Calculated properties

## Rh_2/CH$_{3}$–Si(111) (one CH$_{3}$ on each top-layer Si atom), putative global minimum, unreacted with the surface
rev-vdW-DF2 results
remark: the same calculation in r2SCAN+rVV10 missed its lab check; may include a change of the surface itself; an atom lies within the surface; the lowest form lies wholly beneath the top layer
average adatom–adatom binding energy per atom of the cluster, isolated-adatom reference (positive = attractive): 0.35 eV
reaction energy for cluster(N) → cluster(N−1) + isolated adatom, all adsorbed: 0.69 eV
formation energy per atom with respect to bulk metal: 0.86 eV
average energy per atom needed to remove all atoms of the cluster from the surface to vacuum as free atoms: 5.26 eV